- K2CrS2 (space group No. 36): PBE magnetization M 0.00 μB/atom